compound, space group, method, result
TiNi2Si2, I4/mmm, LDA, formation energy from the elements -0.7 eV per atom
ThTeF2, Pmmn, SevenNet-0+D3(BJ) (machine-learned potential), lowest zone-centre optic mode frequency (negative when imaginary) 64.76 cm-1